DFT results

With RPBE on r2SCAN geometries, we obtain for the recoil ejection of Cl from the surface of HCl-modified H-Si(111) (originally one H on each top Si, 0.9 HCl/nm² added) (primary knock-on atom Cl, 0.15 Å deeper than the outermost atom, 1 Cl–Si bond to the slab, directed along the normal toward vacuum, 1.15 nm² cell, 0 K) (remark: the same calculation in r2SCAN missed its lab check on differences between elements' cohesive energies) an energy to remove a neutral Cl atom to infinity without relaxation of 3.90 eV.